First-principles data

The (10-11) surface of Co₆Nb₂Ta₅ (No. 166) (12.6 Å thick layer) was studied in HSE06 hybrid DFT (remark: doubtful: it includes the strain energy of another functional's geometry), where its γ_surf equals 3.16 J/m^2.
Pt₂Rh₇ (No. 162) was studied in GGA-PBEsol, where its near-Fermi-level density of states (DOS, window half-width ≈ 0.2 eV) equals 1.485 states/eV per atom.
Al₇RhRu₆ (No. 123) was studied in AM05, where its near-Fermi-level density of states (DOS, window half-width ≈ 0.4 eV) equals 0.697 states/eV per atom.
Within HSE06 hybrid DFT, a neutral Sn-on-Zr antisite (13-fold site) in Zr2Ni3Sn2 (R3m) (28-atom cell, from the pure elements) (remark: doubtful: it includes the strain energy of another functional's geometry) is found to have a defect formation enthalpy ΔHf of 2.40 eV.
Ba₄Bi₃Hg₄K₄Sb (No. 215) was studied in GGA-PBEsol, where its volume equals 35.0 Å³ per atom.
The (001) surface of CoPd₂ (No. 71) (8.1 Å thick layer) was studied in BLYP (remark: doubtful: it includes the strain energy of another functional's geometry), where its γ_surf equals 1.11 J/m^2.
Within r2SCAN+rVV10, NaO₁₂Sr₄Ta₃ (No. 229) is found to have a calculated VBM–CBM gap of 3.52 eV.
The (11-20) surface of ordered Ba₀.₈Ca₀.₂Te (No. 166) (7.2 Å thick layer) was studied in HSE06 hybrid DFT, where its electron affinity (EA) equals 2.42 eV.
Mn substituting for V in CaV2O5 (Pmmn) (1 in 8) was studied in HSE06 hybrid DFT, where its calculated occupied-unoccupied gap equals 2.244 eV, its total spin magnetic moment of the cell equals 2 μ_B and its largest atomic spin magnetic moment equals 2.500 μ_B.
Lu4Te3SO3 (C2) was studied in MACE-MPA-0 (machine-learned potential), where its max. Γ phonon freq. (computed cell) equals 486.1 1/cm.
BiC₂Sc₄Zn (No. 187) was studied in MACE-MPA-0 (machine-learned potential), where its minimum optical phonon frequency ω_min at the Γ point (imaginary modes negative) equals 48.50 1/cm.
Within PET-OMat-S (machine-learned potential), RuRh5Al6 (Immm) is found to have a ΔHf of -1.05 eV/atom.
Within r2SCANh, Ge4S2SeTe (R3m) is found to have a calculated widest DOS gap near the Fermi level EF of 0.754 eV and a calculated occupied-unoccupied gap of 0.754 eV.
Within GGA-PBEsol, Ga substituting for Ge in Zr4Ni7Ge6 (Im-3m) (1 in 12) is found to have a near-Fermi-level density of states (DOS, window half-width ≈ 0.4 eV) of 0.764 states/eV per atom.
Within rev-vdW-DF2, Ta incorporated on the Nb sublattice in cubic BaNbO₃ (1/8 substitution) (remark: doubtful: the k-mesh, or the interpolation on it, may be too coarse) is found to have a near-Fermi-level density of states (DOS, window half-width ≈ 0.4 eV) of 0.285 states/eV per atom.
Zr incorporated on the La sublattice in CoIn₅La (No. 123) (1/4 substitution) was studied in DFT-LDA, where its near-Fermi-level density of states (DOS, window half-width ≈ 0.4 eV) equals 0.487 states/eV per atom.
In2TeMoO8 (Cmmm) was studied in HISS, where its calculated min. direct gap equals 1.645 eV and its harmonic mean of the directional hole effective masses equals 0.387 m_e.
The (11-20) surface of AlLaSi₂ (No. 164) (6.2 Å thick layer) was studied in r2SCAN meta-GGA, where its work function φ equals 3.82 eV.
Within AM05, Zn2Ge2SbP3 (C2) is found to have a harmonic mean of the directional hole effective masses of 0.149 m_e.
Ta incorporated on the Hf sublattice in Al₂CoHf (No. 123) (1/8 substitution) was studied in HSE06 hybrid DFT (remark: doubtful), where its total spin magnetic moment of the cell equals 7.825 μ_B.
Sb incorporated on the In sublattice in In₂O₇Si₂ (No. 12) (1/10 substitution) was studied in DD-RSH-CAM, where its calculated widest DOS gap near the Fermi level EF equals 4.876 eV and its calculated occupied-unoccupied gap equals 4.876 eV.
A neutral missing As atom in AsBaCuS₄ (No. 82) (supercell size: 28 atoms) was studied in DFT-LDA (remark: doubtful: the moment doesn't fit the electron count, so bands are partly filled on this k-mesh), where its total spin magnetic moment of the cell equals 0.580 μ_B and its largest atomic spin magnetic moment equals 0.120 μ_B.
The (0001) surface of C40 CrSi2 (P6222) (6.3 Å film) was studied in rSCAN, where its work function φ equals 4.28 eV. Experiment gives CrSi2 (P6222) a work function of 3.9 eV (approximate mid-value of reported values).
Cu substituting for Au in Y3Ru2Au (P4/mmm) (1 in 4) was studied in HSE06 hybrid DFT, where its near-Fermi-level density of states (DOS, window half-width ≈ 0.4 eV) equals 0.422 states/eV per atom.
The (001) surface of AgSeY₂ (No. 63) (4.1 Å thick layer) was studied in GGA-PBEsol, where its calculated VBM–CBM gap equals 0.00 eV.
Within HSE06 hybrid DFT, Ag₂BiSbSe₄ (No. 74) is found to have a volume of 24.4 Å³ per atom.
A neutral missing Pt atom in a sheet of MnPt₂Se₆ (supercell size: 27 atoms) was studied in r2SCAN meta-GGA, where its calculated widest DOS gap near the Fermi level EF equals 0.478 eV and its calculated occupied-unoccupied gap equals 0.478 eV.
A neutral H interstitial in Cd₂SSe₃Zn₂ (No. 156) (pure-element reservoirs, 32-atom supercell) was studied in mBEEF (remark: doubtful: it includes the strain energy of another functional's geometry), where its defect formation enthalpy ΔHf equals 2.51 eV.
Within PBEsol+D3(BJ), the (110) surface of AuSn (No. 221) (14.8 Å thick layer) is found to have a near-Fermi-level density of states (DOS, window half-width ≈ 0.2 eV) of 0.432 states/eV per atom.
Within MACE-MPA-0 (machine-learned potential), the (110) surface of Ca₂Hf₃O₈ (No. 12) (5.5 Å thick layer) is found to have a γ_surf of 1.01 J/m^2.
The (100) surface of AlSnS2 (I4/mcm) (15.6 Å film) was studied in r2SCAN+SOC, where its γ_surf equals 0.06 J/m^2.
Within r2SCAN meta-GGA, BaSi₂ (No. 191) is found to have a near-Fermi-level density of states (DOS, window half-width ≈ 0.4 eV) of 0.526 states/eV per atom.